First-principles data

film of cubic TaN(100) on tetragonal SrHBr(001) by r2SCAN+rVV10 → shortest interatomic distance across the interface 3.07 angstrom, interface dipole barrier 1.10 eV
PdIn contact on CdSe(0001) by r2SCAN meta-GGA → interface energy E_int 0.70 J m-2
tetragonal SnO(001) grown on monoclinic ZrSe3(001) by r2SCAN+rVV10 with HSE06 band edges → ΔE_v (SnO relative to ZrSe3) 0.70 eV, ΔE_c (SnO relative to ZrSe3) -0.01 eV
InAs/In0.625Al0.375P heterostructure on a (110) InP substrate by HSE06 with spin–orbit coupling → ΔE_c (In0.625Al0.375P relative to InAs) 0.694 eV, ΔE_v (InAs relative to In0.625Al0.375P) 0.704 eV, calculated band gap E_g of InAs 0.375 eV, calculated band gap E_g of In0.625Al0.375P 1.772 eV
film of cubic Laves phase HfMo2(100) on tetragonal Cu2HgGeS4(001) by r2SCAN+rVV10 → shortest interatomic distance across the interface 2.39 angstrom, interface dipole barrier -1.36 eV
largely disordered TlW on amorphous ZrO2 with 4.5 O/nm² between them by r2SCAN with HSE06 band edges (remark: a learned potential made the glass; doubtful) → p-type Schottky barrier 3.524 eV
K on InAs(110) by r2SCAN meta-GGA → interface energy E_int -0.36 J m-2
film of cubic Nb3Pt(111) on trigonal CaMg2As2(0001) by r2SCAN+rVV10 → shortest interatomic distance across the interface 2.70 angstrom, interface dipole barrier 0.91 eV
Cr contact on BAs(110) by r2SCAN meta-GGA → interface energy E_int 1.61 J m-2
film of cubic BaF2(111) on hexagonal Co(0001) by r2SCAN+rVV10 (remark: this method missed its lab check) → static dielectric constant κ of the film's parent bulk crystal perpendicular to the interface 7.33, bulk-crystal electronic permittivity of the film material in the film's out-of-plane direction 2.30
Te substituting for Ge or Si at the Si0.5Ge0.5/Si(111) heterointerface, areal density 1.95 × 10¹⁴ cm⁻² by HSE06 hybrid DFT (remark: the alloy is an ordered stand-in) → relative energy when substituting for Si in the bulk-like region of Si (main interface site = 0) 0.05 eV, E(Si site, 2nd atomic layer of Si) − E(main interface site) 0.00 eV, E_rel (Ge site, Si0.5Ge0.5 interior, main interface site = 0) 0.12 eV
film of hexagonal WSe2(0001) on cubic Mg2Sn(111) by r2SCAN+rVV10 → work of separation 0.40 J m-2, shortest interatomic distance across the interface 2.93 angstrom, interface dipole barrier 0.63 eV
CuI homobilayer by r2SCAN+rVV10 → work of separation 0.251 J m-2, k_s 9.2 GPa/nm, vdW gap between facing atomic planes 3.395 angstrom
cubic LuS(100) on a mullite-type Bi2Al4O9(010) substrate by r2SCAN+rVV10 with HSE06 band edges (remark: this method failed a lab check: a barrier's change between two metals on one substrate) → n-type Schottky barrier 1.12 eV, p-type Schottky barrier 2.74 eV
Cr3B4 on β-Ga2O3(001) by r2SCAN with HSE06 band edges (remark: this method failed its lab check) → n-type Schottky barrier 1.17 eV, p-type Schottky barrier 3.01 eV
film of tetragonal AgInSe2(101) on tetragonal MgF2(110) by r2SCAN+rVV10 → work of separation 0.59 J m-2, shortest interatomic distance across the interface 2.29 angstrom, interface dipole barrier 0.16 eV
Ga(010) on NaTaO3(001) by r2SCAN+rVV10 → metal–substrate distance 1.80 angstrom
CaSi on Si(001), with segregated B by r2SCAN with HSE06 band edges (remark: this method failed its lab check) → n-type Schottky barrier 0.84 eV, p-type Schottky barrier 0.28 eV
film of cubic ScB12(110) on WC-type ZrTe(10-11) by r2SCAN+rVV10 → shortest interatomic distance across the interface 2.29 angstrom, contact potential V_c 1.33 eV
In2Se3-tet on SnSb2Te4 by r2SCAN+rVV10 with HSE06 band edges (remark: this method failed a lab check: barrier for holes) → ΔE_v (SnSb2Te4 relative to In2Se3-tet) 0.490 eV
film of B2 VTc(110) on rhombohedral RbSmS2(10-14) by r2SCAN+rVV10 → shortest interatomic distance across the interface 2.43 angstrom, interface dipole barrier 2.24 eV
film of cubic LaPd3(110) on CaFe2O4-type SrY2O4(001) by r2SCAN+rVV10 (remark: this method failed a lab check: work of separation) → work of separation 1.40 J m-2
crystalline Ti3Hf on an a-ZrO2 substrate, with 7 O/nm² at the interface by r2SCAN meta-GGA (remark: a learned potential made the glass) → vacuum work function of the separated metal slab 3.906 eV, work of adhesion W_ad for rigid separation 3.638 J m-2
P substituting for Si at the TiN(111)/Si(111) interface, areal density 0.65 × 10¹⁴ cm⁻² by r2SCAN meta-GGA (remark: the reference site may not be converged; an idealized interface; this method failed its lab check) → ΔE_seg (bulk Si → interface) -0.89 eV
tetragonal PtS(101) grown on trigonal La2O3(0001) by r2SCAN+rVV10 with HSE06 band edges → ΔE_v (PtS relative to La2O3) 1.60 eV, ΔE_c (PtS relative to La2O3) -2.11 eV
Ti(0001)/ML WSe2 by r2SCAN+rVV10 → work of adhesion W_adh for rigid separation 1.491 J m-2, interlayer spacing at the contact 2.388 angstrom, WF of the contact 4.659 eV, sheet-induced vacuum level shift -0.455 eV
film of trigonal Hf2N2S(0001) on rhombohedral Bi2Se3(0001) by r2SCAN+rVV10 → work of separation 0.31 J m-2, shortest interatomic distance across the interface 3.11 angstrom, interface dipole barrier 0.03 eV
Fm-3m ZrO2(111) on monolayer ZrS2 by r2SCAN+rVV10 (remark: it rests on a soft mode; this method missed its lab check) → total (electronic + ionic) out-of-plane dielectric constant of the film 37.4
film of cubic LaPd3(110) on orthorhombic Ni2Ge(001) by r2SCAN+rVV10 → work of separation 3.11 J m-2, shortest interatomic distance across the interface 2.42 angstrom, contact potential V_c -0.42 eV
HfGa2 contact on InAlAs2(001) by r2SCAN meta-GGA → interface energy E_int 0.78 J m-2
V2H contact on GaN(10-10) by r2SCAN with HSE06 band edges (remark: this method failed its lab check) → n-type Schottky barrier 0.79 eV, p-type Schottky barrier 2.36 eV
film of pyrochlore La2Zr2O7(110) on cubic PbS(110) by r2SCAN+rVV10 → work of separation 0.46 J m-2, shortest interatomic distance across the interface 2.33 angstrom, interface dipole barrier -0.47 eV